Ru occupying a Ni site at the coincidence-site-lattice Σ9 (221)[11̄0] symmetric tilt boundary in CsCl-type NiAl, 1 solute atom per 0.74 nm²
functional: r²SCAN
remark: not checked against measurements; the cut leaves faces that lie above the crystal's plain ones
free-surface minus interface segregation energy per solute atom (Rice-Wang, negative = embrittling), with the solute at its as-cleaved surface site: 0.45 eV
areal change in separation energy caused by the solute, with no solute rearrangement to other sites on the fracture surface: 0.10 J/m2
ΔE_seg,surf vs substitutional site in bulk NiAl, as-cleaved solute position, negative if bound: 0.52 eV

CuAl (C2/m, monoclinic), vacancy-mediated Cu self-diffusion jump, jump distance 2.62 Å, (Δx, Δy, Δz) = (0.13, -0.5, -0.01) fractional, start: Cu on 4i, dNN(Cu-Al) = 2.38 Å, end: Cu on 4i, dNN(Cu-Al) = 2.49 Å, lattice angle β = 125°
functional: GGA-PBEsol
remark: not checked against measurements
activation barrier for the jump: 1.32 eV
migration energy of the reverse jump, Em,rev: 1.19 eV

ZrN (Fm3̄m, cubic), vacancy-mediated Sn diffusion, substituting for N, as a complex with a vacant N site
functional: PBEsol on r2SCAN geometries
remark: not checked against measurements
solute–vacancy binding energy (positive = attractive): 0.19 eV

elementary step C₂H₅* + * → CH₃CH* + H* on NbSi₂(101̄2) with Si termination
functional: rev-vdW-DF2
remark: this method missed its lab check
activation barrier relative to the adsorbed reactant: 0.82 eV

m-ZrO₂, Re substituting for Zr (Re_Zr), total magnetization (μB): 0 for q = +3, 1 for q = +2
functional: r²SCAN
remark: such values missed their lab check
lattice relaxation energy in charge state +3, starting from the relaxed structure of charge state +2: 0.74 eV
mean number of phonons emitted (Huang–Rhys factor) on relaxing in charge state +3 from the charge +2 geometry: 14
effective vibrational energy ħΩ of the charge +3 state along the +3/+2 configuration coordinate: 43 meV
lattice relaxation energy in charge state +2, starting from the relaxed structure of charge state +3: 0.81 eV
mean number of phonons emitted (Huang–Rhys factor) on relaxing in charge state +2 from the charge +3 geometry: 16
effective vibrational energy ħΩ of the charge +2 state along the +3/+2 configuration coordinate: 43 meV

bare 4H-SiC(11-20), etch step CH3F(g) → CH3 (on 1 Si) + F (on 1 Si) (CH3F breaking its C-F bond), 1.07 nm² cell
functional: r2SCAN+rVV10
remark: not checked against measurements; a lower path may exist; a spin crossing wasn't calculated
ΔE‡ relative to the adsorbed state: 0.63 eV
relative energy of the transition state, with the separated reactants as zero: -0.17 eV

α-GeTe (R3m), Sb on Ge's site
functional: HSE06
shortest Sb–Te bond length, q = +1: 2.87 Å
off-centre displacement of the Sb atom at charge +1: 0.01 Å

antipolar orthorhombic (Pbca) Hf₀.₅Zr₀.₅O₂ doped with 6.25 cat.% Y, charge-compensated by oxygen vacancies on 1.56% of the O sites, zero pressure, one Hf₁₅Zr₁₅Y₂O₆₃ SQS
functional: r2SCAN+rVV10
volume per cation: 33.63 Å³